DFT results

formula & case & theory & remark & result \\
\hline
PH3 on defective single-layer MoS2 (unsupported), with 1 in 16 S sites of the top S layer vacant & molecular adsorption, coverage 0.72 nm⁻² & RPBE-D3//r2SCAN+rVV10 & not checked against measurements & adsorption energy (negative if bound) -0.27 eV \\
the reaction Ir(acac)(CO)2* + O* → Ir(acac)(CO)* + CO2* on Ir(111) precovered with 5.0 O per nm² & 1.61 nm² cell, acac: acetylacetonate & rev-vdW-DF2 & this method missed its lab check on clean surfaces' barriers; the barrier may be too high, as the path starts above the reactants' lowest state; the barrier may be too low, as DFT didn't follow the whole path; DFT didn't follow the whole path & activation barrier from the separately adsorbed reactants 1.72 eV \\
palladium cobaltate delafossite & relaxed using the r2SCAN functional & r2SCAN with spin–orbit coupling & - & ballistic conductance per area (across the (0001) plane) 0.0235 ×10¹⁵ S/m²; ballistic conductance per area (across the (10-10) plane) 0.387 ×10¹⁵ S/m²; ballistic conductance per area (across the (11-20) plane) 0.425 ×10¹⁵ S/m²; ballistic conductance per area (across the (10-11) plane) 0.384 ×10¹⁵ S/m² \\
the reaction Al(N(CH3)2)(CH3)* → Al(CH3)* + N(CH3)2* on Al/Sc-terminated Al3Sc(111) & - & harmonic transition-state theory on rev-vdW-DF2 & this method missed its lab check on barriers; the saddle has no imaginary mode on a rigid slab & log10 of the forward rate constant in s⁻¹ (200 °C) 6.1; log10 of the forward rate constant in s⁻¹ (300 °C) 7.4; log10 of the forward rate constant in s⁻¹ (400 °C) 8.3; log10 of the backward rate constant in s⁻¹ (300 °C, per site at unit coverages) 10.1 \\